Simulation summary

Calculations on the reaction C2H5* → H* + C2H4(g) (β-hydride elimination; the group's β H atom goes to a surface P atom that is bonded to its site) at the two atoms of one dimer (In-C2H5 and bare P) on otherwise bare InP(001)(2×4) mixed-dimer surface (2.77 nm² surface cell) with r2SCAN+rVV10 yield a H-P distance at the transition state (a bond that the reaction forms) of 1.54 Å, a C-H distance at the transition state (a bond that the reaction breaks) of 1.63 Å, a In-C distance at the transition state (a bond that the reaction breaks, shorter of two) of 2.32 Å, a In-C distance at the transition state (a bond that the reaction breaks, longer of two) of 3.13 Å and a lower bound on the transition state's imaginary frequency of 750 cm-1.